First-principles data

Crystal, Symmetry, System, Method, Remark, Result
thortveitite-type In2Si2O7, -, "substitutional Co on the In site, 1 of 6 replaced", HSE06, -, energy of substitution 1.60 eV
Co5Ge3, P63/mcm, "(10-11) surface, 7.4 Å film", HSE06, doubtful: it includes the strain energy of another functional's geometry, surface energy σ 1.06 J/m^2